Calculated properties

According to HSE03, Mg substituting for In in Ag5ZnIn (space group P4/mmm) (1 in 4) has an average DOS within approximately ±0.4 eV of the Fermi level of 0.285 states/eV per atom. According to optB88-vdW, MgYRh (space group Pnma) has an average DOS within approximately ±0.4 eV of the Fermi level of 0.524 states/eV per atom. At the DFT-HSE06 level, a neutral missing Al atom (VAl) (2-fold site) in RuAl5 (space group No. 140) (24-atom simulation cell) shows an average DOS within approximately ±0.4 eV of the Fermi level of 0.375 states/eV per atom. At the DFT-r2SCAN level, a neutral missing Ru atom (VRu) (next to 4 Al and 4 Ti) in Ti2TaRu6Al3 (space group No. 164) (36-atom simulation cell) shows an average DOS within approximately ±0.4 eV of the Fermi level of 0.558 states/eV per atom. According to DFT-PBEsol, a neutral Ga antisite on the Sb site (GaSb) in GaSb (space group No. 166) (28-atom simulation cell) has an average DOS within approximately ±0.4 eV of the Fermi level of 0.233 states/eV per atom. According to r²SCAN+SOC, a W atom occupying a Sc lattice site (WSc) (next to 3 C) in Sc3GaCN (space group No. 164) (1 of 18 replaced) has an average DOS within approximately ±0.4 eV of the Fermi level of 0.365 states/eV per atom. At the DFT-HSE06 level, Ag2AlTeSe4 (space group No. 1) shows an average DOS within approximately ±0.4 eV of the Fermi level of 0.283 states/eV per atom. According to r²SCAN+rVV10, Fe substituting for V in V3Te (space group Pm-3n) (1 in 24) has an average DOS within approximately ±0.4 eV of the Fermi level of 0.650 states/eV per atom, a near-E_F spin polarization of 3.74 %, a total spin moment per cell of 2.334 Bohr magnetons and a largest local magnetic moment (spin contribution) of 2.508 Bohr magnetons.